{"compound": "BaCa2Ru2O7", "space_group": "P42/mnm", "system": "(001) surface", "method": "r²SCAN", "remark": "on (001), with the saddle 1.04 eV below the gas", "dissociative adsorption barrier of gas-phase H2O (r2SCAN) [eV]": 0.00}
{"compound": "(001)-oriented As9S7Y8 surface", "space_group": "Pm", "method": "r²SCAN", "remark": "on the AsS3 side of (001), O next to Y, H to S", "dissociative adsorption barrier of gas-phase H2O (r2SCAN) [eV]": 0.25, "activation barrier E_a for H2O(ads) dissociation calculated with the r2SCAN functional [eV]": 1.02, "r2SCAN transition-state energy for H2O dissociation [eV]": 0.25, "r2SCAN final-state (FS) energy of H2O split into neighbouring adsorbates [eV]": 0.11}
{"compound": "(101)-oriented Ni4OsPt10Zn surface", "space_group": "P4/mmm", "method": "r²SCAN", "remark": "on the Ni2OsPt5 side of (101), O next to Os, H to Pt", "dissociative adsorption barrier of gas-phase H2O (r2SCAN) [eV]": 0.03, "activation barrier E_a for H2O(ads) dissociation calculated with the r2SCAN functional [eV]": 0.70, "r2SCAN transition-state energy for H2O dissociation [eV]": 0.03, "r2SCAN final-state (FS) energy of H2O split into neighbouring adsorbates [eV]": -0.50}
{"compound": "(110)-oriented Ga2Ni5Zn6 surface", "space_group": "I-43m", "method": "r²SCAN", "remark": "on (110), O next to Zn, H to Ni", "dissociative adsorption barrier of gas-phase H2O (r2SCAN) [eV]": 0.47, "activation barrier E_a for H2O(ads) dissociation calculated with the r2SCAN functional [eV]": 0.88, "r2SCAN transition-state energy for H2O dissociation [eV]": 0.47}
{"compound": "Ta8Zn3", "space_group": "C2/m", "system": "(001) surface", "method": "r²SCAN", "remark": "on (001), next to Zn", "dissociative adsorption barrier of gas-phase H2O (r2SCAN) [eV]": 0.44, "activation barrier E_a for H2O(ads) dissociation calculated with the r2SCAN functional [eV]": 0.84, "r2SCAN transition-state energy for H2O dissociation [eV]": 0.44, "r2SCAN final-state (FS) energy of H2O split into neighbouring adsorbates [eV]": -0.86}
{"compound": "(100)-oriented As3BiGa6Ge2 surface", "space_group": "Cm", "method": "r²SCAN", "remark": "on the GaAs side of (100), O next to Ga, H to As", "dissociative adsorption barrier of gas-phase H2O (r2SCAN) [eV]": 0.37, "activation barrier E_a for H2O(ads) dissociation calculated with the r2SCAN functional [eV]": 0.96, "r2SCAN transition-state energy for H2O dissociation [eV]": 0.37, "r2SCAN final-state (FS) energy of H2O split into neighbouring adsorbates [eV]": -0.46}
{"compound": "(0001)-oriented CoPdRu surface", "space_group": "R-3m", "method": "r²SCAN", "remark": "on (0001), next to Pd", "dissociative adsorption barrier of gas-phase H2O (r2SCAN) [eV]": 1.10, "activation barrier E_a for H2O(ads) dissociation calculated with the r2SCAN functional [eV]": 1.40, "r2SCAN transition-state energy for H2O dissociation [eV]": 1.10, "r2SCAN final-state (FS) energy of H2O split into neighbouring adsorbates [eV]": 0.44}
{"compound": "(110)-oriented B2 RuSi surface", "method": "r²SCAN", "remark": "on (110), O next to Si, H to Ru", "dissociative adsorption barrier of gas-phase H2O (r2SCAN) [eV]": 0.63, "activation barrier E_a for H2O(ads) dissociation calculated with the r2SCAN functional [eV]": 0.99, "r2SCAN transition-state energy for H2O dissociation [eV]": 0.63, "r2SCAN final-state (FS) energy of H2O split into neighbouring adsorbates [eV]": -0.60}
{"compound": "(0001)-oriented Au2C2TiV2 surface", "space_group": "R-3m", "method": "r²SCAN", "remark": "on (0001), next to Au", "dissociative adsorption barrier of gas-phase H2O (r2SCAN) [eV]": 1.65, "activation barrier E_a for H2O(ads) dissociation calculated with the r2SCAN functional [eV]": 1.89, "r2SCAN transition-state energy for H2O dissociation [eV]": 1.65}
{"compound": "Pt3Si", "space_group": "Pm-3m", "system": "(111) surface", "method": "r²SCAN", "remark": "on (111), O next to Si, H to Pt", "dissociative adsorption barrier of gas-phase H2O (r2SCAN) [eV]": 0.43, "activation barrier E_a for H2O(ads) dissociation calculated with the r2SCAN functional [eV]": 0.95, "r2SCAN transition-state energy for H2O dissociation [eV]": 0.43, "r2SCAN final-state (FS) energy of H2O split into neighbouring adsorbates [eV]": -0.87}
{"compound": "Mo5OsGaSi", "space_group": "P4mm", "system": "(001) surface", "method": "r²SCAN", "remark": "on the Si side of (001), with the saddle 0.81 eV below the gas", "dissociative adsorption barrier of gas-phase H2O (r2SCAN) [eV]": 0.00}
{"compound": "(001)-oriented MoTeTi surface", "space_group": "I4/mmm", "method": "r²SCAN", "remark": "on (001), next to Ti", "dissociative adsorption barrier of gas-phase H2O (r2SCAN) [eV]": 0.43, "activation barrier E_a for H2O(ads) dissociation calculated with the r2SCAN functional [eV]": 1.19, "r2SCAN transition-state energy for H2O dissociation [eV]": 0.43, "r2SCAN final-state (FS) energy of H2O split into neighbouring adsorbates [eV]": -0.46}
{"compound": "(0001)-oriented Ni9Pt7 surface", "space_group": "R-3m", "method": "r²SCAN", "remark": "on the Ni3Pt side of (0001), with the saddle 0.18 eV below the gas", "dissociative adsorption barrier of gas-phase H2O (r2SCAN) [eV]": 0.00}
{"compound": "(001)-oriented CuTa2W surface", "space_group": "P4/nmm", "method": "r²SCAN", "remark": "on (001), next to Cu and Ta", "dissociative adsorption barrier of gas-phase H2O (r2SCAN) [eV]": 0.18, "activation barrier E_a for H2O(ads) dissociation calculated with the r2SCAN functional [eV]": 0.65, "r2SCAN transition-state energy for H2O dissociation [eV]": 0.18, "r2SCAN final-state (FS) energy of H2O split into neighbouring adsorbates [eV]": -1.87}
{"compound": "Pd7Tl", "space_group": "P4/mmm", "system": "(112) surface", "method": "r²SCAN", "remark": "on (112), next to Pd", "dissociative adsorption barrier of gas-phase H2O (r2SCAN) [eV]": 0.74, "activation barrier E_a for H2O(ads) dissociation calculated with the r2SCAN functional [eV]": 1.11, "r2SCAN transition-state energy for H2O dissociation [eV]": 0.74, "r2SCAN final-state (FS) energy of H2O split into neighbouring adsorbates [eV]": 0.09}
{"compound": "(001)-oriented Au2Ta3W2 surface", "space_group": "I4/mmm", "method": "r²SCAN", "remark": "on (001), next to Au", "dissociative adsorption barrier of gas-phase H2O (r2SCAN) [eV]": 0.95, "activation barrier E_a for H2O(ads) dissociation calculated with the r2SCAN functional [eV]": 1.20, "r2SCAN transition-state energy for H2O dissociation [eV]": 0.95, "r2SCAN final-state (FS) energy of H2O split into neighbouring adsorbates [eV]": 0.40}
{"compound": "(001)-oriented Nb6Si5 surface", "space_group": "Ibam", "method": "r²SCAN", "remark": "on (001), with the saddle 0.59 eV below the gas", "dissociative adsorption barrier of gas-phase H2O (r2SCAN) [eV]": 0.00}
{"compound": "(010)-oriented Co2FeN3 surface", "space_group": "Imm2", "method": "r²SCAN", "remark": "on (010), with the saddle 0.36 eV below the gas", "dissociative adsorption barrier of gas-phase H2O (r2SCAN) [eV]": 0.00}
{"compound": "Ti2TaRe2Au2", "space_group": "I4/mmm", "system": "(001) surface", "method": "r²SCAN", "remark": "on (001), next to Au", "dissociative adsorption barrier of gas-phase H2O (r2SCAN) [eV]": 0.96, "activation barrier E_a for H2O(ads) dissociation calculated with the r2SCAN functional [eV]": 1.24, "r2SCAN transition-state energy for H2O dissociation [eV]": 0.96, "r2SCAN final-state (FS) energy of H2O split into neighbouring adsorbates [eV]": 0.34}
{"compound": "(001)-oriented AlCu6Ge2Ni7 surface", "space_group": "Pmmm", "method": "r²SCAN", "remark": "on the NiGe side of (001), next to Ni", "dissociative adsorption barrier of gas-phase H2O (r2SCAN) [eV]": 0.24, "activation barrier E_a for H2O(ads) dissociation calculated with the r2SCAN functional [eV]": 0.73, "r2SCAN transition-state energy for H2O dissociation [eV]": 0.24, "r2SCAN final-state (FS) energy of H2O split into neighbouring adsorbates [eV]": -1.06}
{"compound": "(121)-oriented AlAuPd8 surface", "space_group": "P4/m", "method": "r²SCAN", "remark": "on (121), nearest to Al and Pd", "dissociative adsorption barrier of gas-phase H2O (r2SCAN) [eV]": 0.01, "activation barrier E_a for H2O(ads) dissociation calculated with the r2SCAN functional [eV]": 0.52, "r2SCAN transition-state energy for H2O dissociation [eV]": 0.01, "r2SCAN final-state (FS) energy of H2O split into neighbouring adsorbates [eV]": -0.84}
{"compound": "(0001)-oriented N10Zr9 surface", "space_group": "R-3m", "method": "the study of a molecule's splitting in DFT (r2SCAN, on a path from the gas that only a learned potential relaxed)", "remark": "on the second side of (0001)", "dissociative adsorption barrier of gas-phase H2O (r2SCAN) [eV]": 0.00}
{"compound": "(01-12)-oriented ordered W0.875Mo0.125 surface", "space_group": "R-3m", "method": "r²SCAN", "remark": "on (01−12), with the saddle 0.21 eV below the gas", "dissociative adsorption barrier of gas-phase H2O (r2SCAN) [eV]": 0.00}
{"compound": "(001)-oriented ordered TiGe0.5Si1.5 surface", "space_group": "Pmma", "method": "r²SCAN", "remark": "on (001), O next to Ge, H to Ge and Ti", "dissociative adsorption barrier of gas-phase H2O (r2SCAN) [eV]": 0.87, "activation barrier E_a for H2O(ads) dissociation calculated with the r2SCAN functional [eV]": 1.12, "r2SCAN transition-state energy for H2O dissociation [eV]": 0.87}
{"compound": "(0001)-oriented N7Sn8Ti13 surface", "space_group": "R-3m", "method": "r²SCAN", "remark": "on the first side of (0001), next to Sn", "dissociative adsorption barrier of gas-phase H2O (r2SCAN) [eV]": 1.24, "activation barrier E_a for H2O(ads) dissociation calculated with the r2SCAN functional [eV]": 1.34, "r2SCAN transition-state energy for H2O dissociation [eV]": 1.24}
{"compound": "Hf6Sn3C4", "space_group": "P-6m2", "system": "(0001) surface", "method": "r²SCAN", "remark": "on (0001), next to Sn", "dissociative adsorption barrier of gas-phase H2O (r2SCAN) [eV]": 0.62, "activation barrier E_a for H2O(ads) dissociation calculated with the r2SCAN functional [eV]": 0.70, "r2SCAN transition-state energy for H2O dissociation [eV]": 0.62, "r2SCAN final-state (FS) energy of H2O split into neighbouring adsorbates [eV]": -0.03}
{"compound": "PbYBi10OSe8", "space_group": "Cm", "system": "(001) surface", "method": "the study of a molecule's splitting in DFT (r2SCAN, on a path from the gas that only a learned potential relaxed)", "remark": "on the Se side of (001)", "dissociative adsorption barrier of gas-phase H2O (r2SCAN) [eV]": 0.00}
{"compound": "(10-1)-oriented AlNiO2 surface", "space_group": "C2/m", "method": "r²SCAN", "remark": "on (10−1), with the saddle 0.46 eV below the gas", "dissociative adsorption barrier of gas-phase H2O (r2SCAN) [eV]": 0.00}
{"compound": "Ta6Nb5V3B8C8", "space_group": "Cm", "system": "(100) surface", "method": "r²SCAN", "remark": "on the first side of (100), O next to Nb, H to C and Nb", "dissociative adsorption barrier of gas-phase H2O (r2SCAN) [eV]": 0.10, "activation barrier E_a for H2O(ads) dissociation calculated with the r2SCAN functional [eV]": 0.70, "r2SCAN transition-state energy for H2O dissociation [eV]": 0.1}
{"compound": "(201)-oriented N4ScTi3 surface", "space_group": "Cmmm", "method": "r²SCAN", "remark": "on (201), with the saddle 0.49 eV below the gas", "dissociative adsorption barrier of gas-phase H2O (r2SCAN) [eV]": 0.00}
{"compound": "(001)-oriented Ba4O16Sr2Ti2V3 surface", "space_group": "I4/mmm", "method": "r²SCAN", "remark": "on (001), with the saddle 0.84 eV below the gas", "dissociative adsorption barrier of gas-phase H2O (r2SCAN) [eV]": 0.00}
{"compound": "CoNi2Pt7", "space_group": "P2/m", "system": "(001) surface", "method": "r²SCAN", "remark": "on (001), next to Pt", "dissociative adsorption barrier of gas-phase H2O (r2SCAN) [eV]": 0.76, "activation barrier E_a for H2O(ads) dissociation calculated with the r2SCAN functional [eV]": 1.08, "r2SCAN transition-state energy for H2O dissociation [eV]": 0.76, "r2SCAN final-state (FS) energy of H2O split into neighbouring adsorbates [eV]": 0.58}